DFT results

silicon dangling bond with three oxygen back bonds near the interface between SiO2 and Si(001) (model 2), 2.6 Å into the amorphous SiO2 from interface 1, total charge 0, reaction: Si-H + HCl → Si-Cl + H2 by r2SCAN + transition-state theory with a kT/h prefactor (remark: one path at one site in one model; not checked against measurements) -> log10 of the ZPE-corrected forward rate constant in s⁻¹ at 125 °C -11.0, log10 of the ZPE-corrected forward rate constant in s⁻¹ at 400 °C -1.0, base-10 logarithm of the reverse rate constant (s⁻¹) including zero-point energy at 125 °C -17.5, base-10 logarithm of the reverse rate constant (s⁻¹) including zero-point energy at 400 °C -4.9
O vacancy near the interface of SiO2 on the polar faces of 4H-SiC, 0.4 Å into the amorphous SiO2 from interface 2, the C face, (000-1), of 4H-SiC against SiO2, total charge 0, reaction: Si-C + H2O → Si-OH + H-C by r2SCAN+rVV10 + transition-state theory with a kT/h prefactor (remark: one path at one site in one model; not checked against measurements) -> log10 of the ZPE-corrected forward rate constant in s⁻¹ at 125 °C 10.2, log10 of the ZPE-corrected forward rate constant in s⁻¹ at 400 °C 11.6, base-10 logarithm of the reverse rate constant (s⁻¹) including zero-point energy at 125 °C -26.7, base-10 logarithm of the reverse rate constant (s⁻¹) including zero-point energy at 400 °C -10.3